Formula & Space group & System & Functional & Workfunction [eV] \\
\hline
HfGe & Cmcm & (010) surface, 10.0 Å film & PBEsol & 3.82 \\
AuCu8 & - & (101) slab, ~10 Å thick ({311} of the parent cubic lattice) & r²SCAN & 4.49 \\